A Cl atom (bonded to O and Zn of the surface; accepting an H bond from O) of reacted Cl2 (split into Cl (on Zn) and Cl (on O and Zn)) on hydroxyl-terminated wurtzite ZnO(0001) with bridging OH at a surface density of 5.6 nm⁻² (0.92 nm⁻² coverage) was studied in r²SCAN ΔSCF on r²SCAN+rVV10 geometries (remark: not checked against measurements; the slab has an unscreened polarization field; other products may be lower), where its initial-state part of the Cl 2p3/2 XPS chemical shift relative to chlorine bonded to one neighboring chlorine in Cl2 vapor equals -1.78 eV.

A Cl atom (bonded to Nb) of intact adsorbed NbCl5 on bare Ru(0001) (coverage 0.99 per nm²) was studied in r²SCAN ΔSCF on r²SCAN+rVV10 geometries (remark: not checked against measurements), where its initial-state part of the Cl 2p3/2 shift (relative to Cl bonded to Nb in gaseous NbCl5, a mean over 5 such atoms, after adding the adsorbate-free surface's work function) equals -1.42 eV.

A Cl atom (bonded to W) of intact adsorbed WCl6 on hydroxylated (-111) surface of monoclinic HfO2 with 2.3 terminal and 2.3 bridging OH groups per nm² (0.76 nm⁻² coverage) was studied in r²SCAN ΔSCF on r²SCAN+rVV10 geometries (remark: not checked against measurements; at best metastable, as a reacted form is lower; a bond of the surface opens), where its initial-state component of the Cl 2p3/2 binding energy shift with respect to Cl bound to W in gaseous WCl6 equals -1.12 eV.